Computed values

compound; symmetry; case; method; result
CrSiTe3; R-3; sheet, 3 layers; rVV10; "mean nearest-neighbour (NN) spacing 2.558 angstrom; thickness excluding van der Waals radii 17.33 angstrom; avg. interlayer spacing 6.925 angstrom"
ZnSnI5Br; -; 2D slab; PBEsol; "mean nearest-neighbour (NN) spacing 2.744 angstrom; thickness excluding van der Waals radii 3.360 angstrom; lattice parameter along the a axis 6.972 angstrom; length of lattice vector b 6.973 angstrom; mean bond length at the Br site for 2-fold coordination 2.648 angstrom; mean bond length at the I site for 2-fold coordination 2.835 angstrom"
HfPtSe3Te; No. 6; 2D slab, N = 2 layers; r2SCAN+D3(BJ); "mean nearest-neighbour (NN) spacing 2.571 angstrom; thickness excluding van der Waals radii 9.573 angstrom; avg. interlayer spacing 6.186 angstrom"
clinoenstatite-type MgGeO3 (001); -; 7.6 Å slab; PBEsol; "mean nearest-neighbour (NN) spacing 1.788 angstrom; extent of the slab's atomic coordinates along the surface normal 6.409 angstrom; separation of the closest pair of atoms 1.683 angstrom"
LuAlO3 (11-20); No. 161; 7.9 Å slab; PBE; "mean nearest-neighbour (NN) spacing 1.910 angstrom; extent of the slab's atomic coordinates along the surface normal 7.330 angstrom; separation of the closest pair of atoms 1.803 angstrom"
wurtzite InAs (11-20); No. 186; 4.3 Å slab; r2SCAN; "mean nearest-neighbour (NN) spacing 2.587 angstrom; extent of the slab's atomic coordinates along the surface normal 2.660 angstrom; separation of the closest pair of atoms 2.587 angstrom"
geikielite (MgTiO3); R-3; (0001) surface, 4.6 Å film; PBEsol; "mean nearest-neighbour (NN) spacing 1.899 angstrom; extent of the slab's atomic coordinates along the surface normal 3.090 angstrom; separation of the closest pair of atoms 1.896 angstrom"
PdAg3; -; slab cut parallel to the (100) plane, ca. 10 Å thick, outermost palladium exchanged for nickel; PBE; "mean nearest-neighbour (NN) spacing 2.759 angstrom; thickness excluding van der Waals radii 8.227 angstrom; dNN between a substituted site and the rest of the film 2.645 angstrom"
SnSi4C2Ge3 (010); No. 8; 3.6 Å slab; PBEsol; "mean nearest-neighbour (NN) spacing 1.990 angstrom; extent of the slab's atomic coordinates along the surface normal 3.122 angstrom; separation of the closest pair of atoms 1.779 angstrom"
CoNiSi4; -; slab cut parallel to the (11-20) plane, slab thickness ca. 9 Å, Miller indices {110} in the underlying cubic lattice, Ru substitution at the outermost Co positions; PBEsol; "mean nearest-neighbour (NN) spacing 2.302 angstrom; thickness excluding van der Waals radii 7.858 angstrom; dNN between a substituted site and the rest of the film 2.387 angstrom"
theta-TaN (11-20); -; 4.4 Å slab; PBEsol; "mean nearest-neighbour (NN) spacing 2.105 angstrom; extent of the slab's atomic coordinates along the surface normal 2.765 angstrom; separation of the closest pair of atoms 2.061 angstrom"
GeSi2N4 (010); No. 11; 5.9 Å slab; PBEsol; "mean nearest-neighbour (NN) spacing 1.699 angstrom; extent of the slab's atomic coordinates along the surface normal 4.979 angstrom; separation of the closest pair of atoms 1.619 angstrom"